Computed values

[r²SCAN + Landauer transport] Mn solute at the Σ19(116)[1-10] symmetric tilt GB in bcc Mo, substituted for Mo, areal solute concentration 1.63 atoms/nm² (remark: this method missed its lab check on pure metals' clean boundaries; what a magnetic solute adds depends strongly on the functional; the functionals differ on the solute's moment; may not be converged): change in specific resistance relative to the clean grain boundary = -0.031 fΩ m², AR = 0.820 fΩ m², mean electron reflection probability = 50.3 %, G/A (Landauer) = 0.6136 ×10¹⁵ S/m²
[PBEsol + Landauer transport] fcc Cu Σ13 (510)[001] symmetric tilt GB with Mn at the boundary, substituted for Cu, areal solute concentration 1.02 atoms/nm² (remark: the same calculation in r2SCAN missed its lab check on pure metals' clean boundaries; the functionals differ widely on the added resistance; what a magnetic solute adds depends strongly on the functional; may not be converged): change in specific resistance relative to the clean grain boundary = 0.030 fΩ m², AR = 0.142 fΩ m², mean electron reflection probability = 13.8 %, G/A (Landauer) = 0.9761 ×10¹⁵ S/m²